DFT results

PBEsol gives FeCoO<sub>2</sub> in P2/m, no. 10 a maximum local spin moment of 3.433 μB. PET-OMat-S (machine-learned potential) gives In<sub>4</sub>YSc<sub>3</sub>N<sub>8</sub> in P3m1, no. 156 a ΔE<sub>f</sub> of -0.82 eV per atom. PBEsol predicts that NbVWSe<sub>8</sub> in Cm, no. 8 has a calculated density of 4.930 g/cm^3, an average nearest-neighbour interatomic distance of 2.323 Å, a unit cell dimension a of 22.35 Å, a unit-cell edge length b of 4.754 Å, a c of 6.084 Å and a ∠(a, c) of the conventional cell of 90.89 degrees. PBEsol gives PtNiGeSi in Pm, no. 6 (7.5 GPa) a N(E) within ~0.2 eV of E<sub>F</sub> of 0.252 states/eV per atom.